Simulation summary

GaCuBeSe3 [Cc] / r²SCAN / V/N: 20 Å³ per atom
Co7Mo3W2Nb [R3m] / PBEsol / V/N: 12 Å³ per atom